Compound  Symmetry  Functional  Volume-normalised absorption cross-section of a small spherical particle in water over 400–700 nm [μm²/μm³]  Volume-normalised absorption cross-section of a small spherical particle in water over 700–1350 nm [μm²/μm³]
MgRu3Si2  P4/mmm  DFT (r2SCAN)  15  10
monoclinic Au2Cu2Pd2Pt  C2/m  DFT (r2SCAN)  18  3.6